DFT results

[r2SCAN] Ir2B3 (space group P63/mmc): density = 13.63 g/cm³, mean distance to the nearest neighbour = 2.125 Å, lattice constant a = 3.112 Å, lattice constant c = 12.11 Å, mean distance from the Ir site to its 7 nearest neighbours = 2.198 Å
[HSE12s] Sr4PbTe3Se2 (space group Cm): calculated band gap = 2.32 eV